Relaxed structures from a DFT study of Hf on Zr's site next to a vacancy of O in ZrO2 (P21/c); on the O site with 3 Zr at 2.05 to 2.16 Å

They can include metastable forms, forms that only their symmetry keeps from distorting, and reference structures, such as a clean host or a free molecule. Many lattices were held, and may come from another functional. Learned potentials proposed many of the starting structures, and made any amorphous part.

A supercell with the defect (1 Hf, 95 O and 47 Zr atoms, charge +2), relaxed in r2SCAN:
143
Lattice="-4.2917 -10.4497 -5.2508 4.2917 -10.4497 5.2508 -11.1685 5.2249 5.2802" pbc="T T T"
Zr -3.398 -10.21 -3.726
O -4.964 -9.115 -2.755
O -4.469 -11.808 -2.51
O -4.493 -6.569 -2.505
O -2.628 -9.537 -1.858
O -2.596 -4.187 -1.859
O -2.611 -14.796 -1.816
O -7.774 -9.574 -1.833
Zr -6.054 -10.66 -1.524
Zr -6.112 -5.503 -1.531
Zr -3.801 -13.294 -1.068
Zr -8.992 -8.076 -1.091
Zr -3.824 -8.046 -1.096
O -2.079 -17.43 -0.823
O -7.243 -12.157 -0.804
O -2.104 -12.159 -0.786
O -7.28 -6.967 -0.78
O -12.479 -6.895 -0.752
O -2.125 -6.905 -0.775
O -0.182 -19.601 -0.132
O -5.388 -14.421 -0.098
O -0.235 -14.389 -0.117
O -10.573 -9.171 -0.097
O -5.388 -9.185 -0.119
O -0.24 -9.177 -0.111
O -5.431 -3.994 -0.122
O -0.275 -3.957 -0.092
O -10.551 -3.947 -0.09
O -0.147 -1.296 -0.027
O -4.909 -11.723 0.124
O -10.097 -6.502 0.138
O -4.93 -6.503 0.127
O -3.035 -3.422 0.67
O -3.054 -13.964 0.812
O -8.203 -8.755 0.791
O -3.04 -8.736 0.796
O -13.341 -3.505 0.832
O -8.205 -3.518 0.811
Zr -1.333 -18.065 1.097
Zr -6.481 -12.834 1.115
Zr -1.351 -12.841 1.093
Zr -11.664 -7.615 1.131
Zr -6.497 -7.624 1.119
Zr -1.328 -7.628 1.11
Zr -6.519 -2.384 1.134
Zr -1.311 -2.496 1.242
Zr -11.63 -2.38 1.151
Zr -4.273 -15.464 1.538
Zr 0.912 -15.443 1.513
Zr -9.4 -10.225 1.541
Zr -4.247 -10.23 1.526
Zr -9.41 -5.008 1.544
Zr -4.237 -5.013 1.528
Zr 0.925 -5.035 1.529
Zr -4.24 0.204 1.527
Zr 0.906 -10.271 1.55
O -2.553 -16.59 1.824
O -2.527 -11.335 1.834
O -2.523 -6.102 1.826
O -2.519 -0.921 1.763
O -7.696 -11.362 1.859
O -7.71 -6.152 1.868
O -12.893 -6.131 1.855
O -7.704 -0.896 1.858
O -0.719 -14.372 2.508
O -5.832 -14.326 2.528
O -10.981 -9.111 2.531
O -5.815 -9.097 2.521
O -0.62 -9.133 2.518
O -10.976 -3.883 2.542
O -5.804 -3.881 2.503
O -5.826 1.331 2.526
O -0.646 -3.909 2.557
O -5.332 -6.541 2.746
O -5.356 -1.336 2.748
O -5.358 -17.021 2.766
O -10.494 -11.8 2.756
O -5.341 -11.78 2.761
O -0.209 -11.835 2.759
O -10.533 -6.559 2.768
O -0.199 -6.583 2.759
O -10.515 -1.335 2.787
O -3.5 -14.793 3.433
O -8.63 -14.749 3.419
O -8.613 -9.514 3.418
O -3.475 -9.543 3.431
O -8.624 -4.304 3.429
O -3.435 -4.278 3.366
O 1.672 -9.68 3.532
O -8.648 0.913 3.452
Zr -6.907 -10.651 3.743
Zr -1.784 -10.664 3.74
Zr -6.921 -5.433 3.742
Zr -6.926 -0.212 3.749
Zr -6.926 -15.889 3.758
Zr -12.059 -10.666 3.757
Zr -1.765 -5.466 3.754
Zr -12.081 -5.433 3.757
Zr -12.09 -0.211 3.767
Zr 0.265 -13.374 4.107
Zr -4.668 -2.82 4.142
Zr -4.688 -13.283 4.163
Zr -9.778 -13.234 4.183
Zr -9.831 -8.051 4.172
Zr 0.485 -8.071 4.172
Zr -4.682 -8.049 4.162
Zr -9.842 -2.842 4.182
Zr -9.855 2.39 4.162
O -2.953 -12.178 4.468
O -8.112 -12.121 4.514
O -2.977 -6.928 4.474
O -8.134 -1.713 4.491
O -8.163 -6.862 4.551
O -1.098 -9.199 5.149
O -6.234 -3.946 5.139
O -6.255 -9.166 5.155
O -0.599 -11.757 5.361
O -10.925 -11.699 5.394
O -5.769 -11.714 5.398
O -10.932 -6.488 5.414
O -5.782 -6.495 5.376
O -0.618 -6.523 5.38
O -10.93 -1.28 5.407
O -5.774 -1.263 5.371
O -9.041 -8.767 6.033
O -3.884 -3.517 6.023
O -3.912 -8.737 6.062
O 1.24 -8.726 6.068
O -9.035 -3.578 6.107
O -9.121 1.748 6.08
Zr -7.34 -2.379 6.347
Zr -7.35 -7.622 6.382
Zr -2.191 -7.636 6.374
Zr -5.119 -10.221 6.795
Zr -5.055 -5.014 6.756
O -8.569 -11.344 7.142
O -3.378 -6.123 7.095
O -8.538 -0.896 7.094
O -8.626 -6.291 7.342
O -6.691 -9.096 7.793
O -6.679 -3.889 7.766
O -6.169 -6.533 7.994
Hf -7.646 -5.272 8.897
